1. rhombohedral In<sub>3</sub>Sc<sub>2</sub>N<sub>5</sub> [R-3m, no. 166], with the lattice vectors of Lu<sub>3</sub>Sc<sub>2</sub>N<sub>5</sub>: DFT (PBE) theoretical direct gap E<sub>g</sub>,dir 1.204 eV
2. hexagonal CoTe [P6<sub>3</sub>/mmc, no. 194], 2 GPa: LAK atomic volume 18 A^3/atom
3. Cr2AlNbTe6 [R3]: LAK density of electronic states g(E) within roughly 0.2 eV on either side of the Fermi level 0.265 states/eV per atom, near-E<sub>F</sub> spin polarization -75.89 %, max. atomic spin moment m<sub>s</sub> 2.996 μB
4. hexagonal MgO [P6<sub>3</sub>mc, no. 186], with the lattice vectors of ZnO: DFT (PBE) average nearest-neighbor distance 1.997 Å, average distance from the Mg site to its 4 nearest neighbors 2.000 Å
5. SbOCl3 [P42/mnm], at 1.5 GPa: r2SCAN+rVV10 harmonic mean of the directional hole effective masses 2.149 m_0
6. cubic ZrSiO<sub>4</sub> [F-43m, no. 216], (110) biaxial strain, ε = -0.5%: SevenNet-0 (machine-learned potential) energy difference ΔE with respect to the unstrained lattice 0.381 meV per atom, average of the two in-plane principal stresses (tension taken as positive) -0.505 GPa
7. HfSn<sub>2</sub>SSe<sub>5</sub>, 2D slab, uniaxial strain ε<sub>xx</sub> = +1%, x ∥ shortest lattice vector: DFT (PBE) lateral strain ε<sub>lat</sub> (in-plane) -0.265 %
8. rhombohedral Hg<sub>2</sub>SeTe [R3m, no. 160], with the lattice vectors of Cd<sub>2</sub>SeTe: Stillinger-Weber (force field) lowest q = 0 optical phonon frequency ν<sub>opt</sub> (minus sign if imaginary) 41.24 1/cm
9. hexagonal NaNbS<sub>2</sub> [P6<sub>3</sub>/mmc, no. 194]: PET-OMAD-S (machine-learned potential) modulus of rigidity (Hill average) 47.89 GPa, E<sub>VRH</sub> 119.5 GPa, elastic stiffness coefficient c<sub>11</sub> 164.3 GPa, elastic stiffness coefficient c<sub>12</sub> 66.31 GPa, elastic stiffness coefficient c<sub>13</sub> 34.05 GPa, elastic stiffness coefficient c<sub>33</sub> 127.6 GPa
10. monoclinic BaPbHf<sub>2</sub>O<sub>6</sub> [Cm, no. 8]: DFT (PBEsol) (remark: doubtful: it relaxed to a cell whose proportions differ from the given one's by over 8%; without LO-TO splitting) highest phonon wavenumber at q = 0 (without LO–TO splitting) 737 1/cm
11. SnGeSi6 [P-42m]: B3PW91 theoretical direct gap E<sub>g</sub>,dir 1.174 eV
12. monoclinic ZrCrO<sub>5</sub> [Pm, no. 6]: DFT (PBEsol) average distance from the Cr site to its 6 nearest neighbors 1.855 Å